{"formula": "rutile titanium dioxide", "case": "interstitial hydrogen atom (H_i), charge +1", "xc": "DFT-r2SCAN", "remark": "such values missed their lab check, which had only other elements", "initial-state Ti 2p binding-energy shift from the perfect crystal (one atom 2.4 Å from the defect's centre) [eV]": -0.19, "initial-state Ti 2p binding-energy shift from the perfect crystal (mean over 2 atoms 2.5 Å from the defect's centre) [eV]": -0.06, "initial-state Ti 2p binding-energy shift from the perfect crystal (one atom 2.6 Å from the defect's centre) [eV]": -0.08, "initial-state Ti 2p binding-energy shift from the perfect crystal (mean over 2 atoms 3.1 Å from the defect's centre) [eV]": -0.03}